DFT results

| formula | symmetry | functional | cell volume per atom [Å^3/atom] |
|---|---|---|---|
| Sc4ZnGa3 | R-3m | r2SCAN | 18.6 |
| La4AsTe2Se | P2/m | r²SCAN+rVV10 | 31.2 |
| Y2In3Sn | Pmm2 | r2SCAN | 25.5 |
| RbLuSiS4 | Pnma | r²SCAN+rVV10 | 24.6 |
| Ca3Cu2Ni(PO4)4 | P21 | r²SCAN+U | 12.3 |
| palladium platinum silicide (PdPtSi) | P-62m | r2SCAN | 14.4 |
| LaW2Ge2C | P4/mmm | r2SCAN | 17.0 |
| PuS2O9 | P-1 | r²SCAN+U | 14.1 |